Calculated properties

Calculations on an O atom (bonded to 2 Si at 1.62 to 1.64 Å with an angle of 146°; 1.8 Å from the defect's centre; 2.6 Å into the amorphous SiO2 from the interface) at interstitial H (charge +1; 1.7 Å into the amorphous SiO2 from the interface) in a stack of monoclinic HfO2(001) film on an amorphous SiO2 substrate with HSE06 ΔSCF (remark: atoms' shifts narrowly missed their lab check; one small model of the interface; includes this model's interface dipole) yield an O 1s XPS chemical shift from the mean line inside the monoclinic HfO2 layer of the defect-free stack of 2.48 eV.